Calculated properties

ordered LiGa<sub>0.5</sub>Al<sub>0.5</sub>SeS (C2, #5) by r²SCAN → computed lowest direct bandgap 2.670 eV
PbSn<sub>5</sub>Te<sub>6</sub> (C2/m, #12) by PBE0 → computed lowest direct bandgap 0.986 eV
Ba<sub>2</sub>ScAuO<sub>4</sub> (P4/mmm, #123) by r2SCAN0 → computed lowest direct bandgap 4.040 eV
ordered Sc<sub>0.5</sub>In<sub>0.25</sub>Ga<sub>0.25</sub>N (P2/m, #10) by DSH → computed lowest direct bandgap 3.377 eV
ordered Sr<sub>0.5</sub>Ba<sub>0.5</sub>O (I4<sub>1</sub>/amd, #141) by DD-r2SCANH → computed lowest direct bandgap 4.745 eV
Ca<sub>2</sub>AgInS<sub>4</sub> (Cm, #8) by HSE06 → computed lowest direct bandgap 1.747 eV
ZnO<sub>2</sub> (Pa-3, #205), -0.5% (110) biaxial strain by GW (G₀W₀@HSE06) → computed lowest direct bandgap 5.749 eV
YBS<sub>3</sub> (C2/m, #12), +2.25% biaxial strain parallel to (001), zero out-of-plane strain by r2SCAN+D3(BJ)-ATM → computed lowest direct bandgap 2.042 eV
SrAl<sub>2</sub>S<sub>4</sub> (I422, #97) by GGA-PBEsol → computed lowest direct bandgap 3.802 eV
TlCuTe (P4/nmm) by LDA (remark: doubtful: it relaxed to a cell whose proportions differ from the given one's by over 8%) → computed lowest direct bandgap 0.951 eV
AgPbSeF (P4/nmm, #129), -1.5% (001) biaxial strain by HSE06 → computed lowest direct bandgap 2.408 eV
In2SnI4 (C2/m), at 1.5 GPa by HSE06 → computed lowest direct bandgap 1.020 eV